According to r2SCAN+rVV10, the (10-10) surface of La3CuSiS7 (P63) has a surface energy γ of 0.82 J/m².
According to r2SCAN+rVV10, a (100)-oriented surface of Tl8Ba (I4/mmm, No. 139) has a surface energy γ of 0.53 J/m².
According to r2SCAN+rVV10, a (021)-oriented surface of IrCo2 (Cmcm, No. 63) (no spin) has a surface energy γ of 3.17 J/m².
According to r2SCAN meta-GGA, a (11-20)-oriented surface of Au2Nb (P6/mmm, No. 191) has a surface energy γ of 1.90 J/m².
According to r2SCAN meta-GGA, a (151)-oriented surface of Al3Gd2 (Fdd2, No. 43) has a surface energy γ of 1.24 J/m².
According to r2SCAN meta-GGA, a (111)-oriented surface of In2IrLi (Fm-3m, No. 225) has a surface energy γ of 0.89 J/m².
According to r2SCAN meta-GGA, a (100)-oriented surface of BeFe2V (Fm-3m, No. 225) has a surface energy γ of 2.33 J/m².
At the r2SCAN meta-GGA level, a (10-11)-oriented surface of Dy5Ge3C (P63/mcm, No. 193) shows a surface energy γ of 1.18 J/m².
At the r2SCAN+rVV10 level, a (10-1)-oriented surface of NiTaK2Se4 (C2/c, No. 15) shows a surface energy γ of 0.22 J/m².
According to r2SCAN meta-GGA, a (001)-oriented surface of Zn3Sr2O5 (Immm, No. 71) has a surface energy γ of 1.04 J/m².
According to r2SCAN+rVV10, a (100)-oriented surface of AlTeI (Pnma, No. 62) has a surface energy γ of 0.12 J/m².
At the DFT (PBEsol) level, a (11-20)-oriented surface of Pt3Pd2Sr (P6/mmm, No. 191) shows a surface energy γ of 1.72 J/m².
According to r2SCAN meta-GGA, a (100)-oriented surface of Nb2LiO5 (Cmcm, No. 63) has a surface energy γ of 0.88 J/m².
At the r2SCAN+rVV10 level, a (310)-oriented surface of CuY5Te4 (I4/m, No. 87) shows a surface energy γ of 0.72 J/m².
According to r2SCAN meta-GGA, a (130)-oriented surface of Zr4ON3 (Cmmm, No. 65) has a surface energy γ of 1.93 J/m².
At the DFT-LDA level, a (130)-oriented surface of ZnZr3N (Cmcm, No. 63) shows a surface energy γ of 1.99 J/m².
According to r2SCAN meta-GGA, a (001)-oriented surface of VTaTi4 (C2/m, No. 12) has a surface energy γ of 2.25 J/m².
According to r2SCAN+rVV10, a (101)-oriented surface of AlInCu2Te4 (I-4, No. 82) has a surface energy γ of 0.53 J/m².
At the r2SCAN+U+rVV10 level, a (001)-oriented surface of VCu2O5 (P21/c, No. 14) shows a surface energy γ of 0.68 J/m².
According to r2SCAN+U+rVV10, a (101)-oriented surface of calcium manganate (Pnma, No. 62) (remark: may be polar) has a surface energy γ of 1.68 J/m².
At the r2SCAN meta-GGA level, a (0001)-oriented surface of RhTa8 (R-3, No. 148) shows a surface energy γ of 2.86 J/m².
At the r2SCAN meta-GGA level, a (2-10)-oriented surface of Sn7Be8GeAs12P4 (P1, No. 1) (remark: may be polar) shows a surface energy γ of 0.92 J/m².
At the r2SCAN meta-GGA level, a (10-14)-oriented surface of Co6Nb7 mu phase shows a surface energy γ of 2.72 J/m².
According to r2SCAN meta-GGA, a (110)-oriented surface of GaPdMg4 (I422, No. 97) (another cut) has a surface energy γ of 0.94 J/m².
At the r2SCAN+rVV10 level, a (11-1)-oriented surface of C2HN7O6 (P21/c, No. 14) shows a surface energy γ of 0.17 J/m².
According to r2SCAN meta-GGA, a (11-1)-oriented surface of W7Ti8Tl8TeO40F8 (C2, No. 5) has a surface energy γ of 0.66 J/m².
According to r2SCAN+rVV10, the (110) surface of Hg2TeS (Pna21) (remark: perhaps lowered by a distortion) has a surface energy γ of 0.25 J/m².
According to DFT (PBEsol), a (10-10)-oriented surface of Cu2Pd3Ba (P6/mmm, No. 191) has a surface energy γ of 1.29 J/m².
At the r2SCAN meta-GGA level, a (100)-oriented surface of PbLi3 (Fm-3m, No. 225) shows a surface energy γ of 0.72 J/m².
According to r2SCAN+rVV10, a (10-2)-oriented surface of Bi4Sb3S (Pm, No. 6) has a surface energy γ of 0.41 J/m².
At the r2SCAN+rVV10 level, the (100) surface of In3AlAs4 (P-43m) shows a surface energy γ of 0.92 J/m².
According to r2SCAN meta-GGA, the (110) surface of BaAl2Ti2O8 (C2/c) has a surface energy γ of 0.99 J/m².